formula	functional	remark	result
cubic BaZrO3 (110)/rhombohedral perovskite CsGeI3 (11-20) heterointerface	r²SCAN+rVV10 with HSE06 band edges	-	valence band offset (BaZrO3 relative to CsGeI3) -1.83 eV; conduction band offset (BaZrO3 relative to CsGeI3) 1.78 eV
P63mc AlN(11-20) on Cm ScAl3N4(010) [wurtzite (11-20)]	r²SCAN+rVV10	-	interfacial work of separation 4.63 J/m²; minimum interfacial distance 1.87 Å; interface dipole 0.891 eV
Sr0.5Pb0.5HfO3/PbSnO3 heterojunction on a (001) PrScO3 substrate	a dielectric-dependent hybrid + spin-orbit coupling	-	valence band offset (Sr0.5Pb0.5HfO3 relative to PbSnO3) 0.300 eV; computed band gap of Sr0.5Pb0.5HfO3 4.15 eV; computed band gap of PbSnO3 3.03 eV
P-3m1 ZrTe2(0001) on P212121 BaGeO3(001)	r²SCAN+rVV10 with HSE06 band edges	this method failed a lab check: a barrier's change between two metals on one substrate	electron barrier height 3.53 eV; hole barrier height 1.97 eV
hexagonal AuSn (10-10) on face-centered cubic Pt (111), lattice match 4	r²SCAN+rVV10	-	interfacial work of separation 2.73 J/m²; minimum interfacial distance 2.62 Å; CPD -1.48 eV
monoclinic BiScO3 (010) on cubic Ge (110)	r²SCAN+rVV10	-	interfacial work of separation 1.35 J/m²; minimum interfacial distance 1.83 Å; interface dipole -1.08 eV
tetragonal Cu2HgGeS4 (110)/cubic CdTe (110) heterointerface	r²SCAN+rVV10 with HSE06 band edges	-	valence band offset (Cu2HgGeS4 relative to CdTe) 0.0261 eV; conduction band offset (Cu2HgGeS4 relative to CdTe) -0.182 eV
In0.375Al0.625P/GaAs on GaAs(001)	HSE06 + spin-orbit coupling	-	conduction band offset (GaAs relative to In0.375Al0.625P) -0.0372 eV; valence band offset (In0.375Al0.625P relative to GaAs) -0.800 eV; computed band gap of In0.375Al0.625P 2.14 eV; computed band gap of GaAs 1.30 eV
rutile-type IrO2 (100) on bixbyite Gd2O3 (110)	r²SCAN+rVV10	-	minimum interfacial distance 1.98 Å; interface dipole 2.56 eV
hexagonal Mg (0001) on hexagonal WS2 (0001)	r²SCAN+rVV10	-	minimum interfacial distance 2.70 Å; interface dipole -0.584 eV
SnS2/PtSe2 van der Waals heterostructure	r²SCAN+rVV10 with HSE06 band edges	this method failed a lab check: barrier for holes	valence band offset (PtSe2 relative to SnS2) 1.53 eV
Fm-3m HfN(100) on P-4m2 AlGaAs2(112) [zincblende (110)]	r²SCAN+rVV10	this method failed a lab check: work of separation	interfacial work of separation 1.59 J/m²